Within HSE06 ΔSCF on r²SCAN geometries, the complex formed by a substitutional S dopant and an interstitial Ni atom in Si (charge 0, atom: S with 1 Ni at 2.17 Å and 3 Si at 2.22 to 2.37 Å, part of the defect) (remark: such values missed their lab check, which had only other elements; one k-point can split like atoms by about 0.3 eV; less sure, as charge may have moved towards the hole) is found to have a core-level S 2p binding-energy shift (relative to S on Si's site at charge 0) of -0.12 eV.

Within HSE06 ΔSCF on r²SCAN geometries, a vacancy of S next to interstitial H in zinc-blende ZnS (F-43m) (charge -1, atom: S with 4 Zn at 2.31 to 2.69 Å, 3.6 Å from the defect) (remark: such values missed their lab check, which had only other elements) is found to have a core-level S 2p binding-energy shift (relative to the perfect crystal) of -0.59 eV.

Within PBEsol ΔSCF on r²SCAN geometries, the complex formed by Be on the Ga site and S on the O site in beta-Ga2O3 (C2/m, #12) (charge +1, on the Ga site with 4 O at 1.84 to 1.87 Å and the O site with 3 Ga at 1.84 to 1.94 Å, atom: S with 1 O at 1.71 Å, 1 Be at 2.14 Å and 2 Ga at 2.34 to 2.61 Å, part of the defect) (remark: such values missed their lab check, which had only other elements) is found to have a core-level S 2p binding-energy shift (relative to S on O's site at charge 0) of 2.04 eV.